Simulation summary

## AuZr6N4 in I4/mmm
r2SCAN results
E_f: -1.55 eV/atom